{"formula": "LaCuSi", "sg": "I-4m2", "xc": "r2SCAN meta-GGA", "phonon resistivity ρph perpendicular to c at T = 300 K [μΩ·cm]": 87.29, "c-axis electron-phonon resistivity at 300 K [μΩ·cm]": 101.5, "total EPC strength λ": 0.492, "mean free path le of conduction electrons at 300 K [nm]": 2.732}
{"formula": "Sc2AsSe", "sg": "P63/mmc", "xc": "r2SCAN meta-GGA", "phonon resistivity ρph perpendicular to c at T = 300 K [μΩ·cm]": 20.09, "c-axis electron-phonon resistivity at 300 K [μΩ·cm]": 75.95, "total EPC strength λ": 0.276, "mean free path le of conduction electrons at 300 K [nm]": 6.674}
{"formula": "CoIn5Y", "sg": "P4/mmm, no. 123", "xc": "r2SCAN meta-GGA", "phonon resistivity ρph perpendicular to c at T = 300 K [μΩ·cm]": 11.39, "c-axis electron-phonon resistivity at 300 K [μΩ·cm]": 21.52, "total EPC strength λ": 0.213, "mean free path le of conduction electrons at 300 K [nm]": 14.77}
{"formula": "OZr3", "sg": "R-3c, no. 167", "xc": "r2SCAN meta-GGA", "remark": "doubtful", "phonon resistivity ρph perpendicular to c at T = 300 K [μΩ·cm]": 80.33, "c-axis electron-phonon resistivity at 300 K [μΩ·cm]": 35.64, "total EPC strength λ": 0.218, "mean free path le of conduction electrons at 300 K [nm]": 6.216}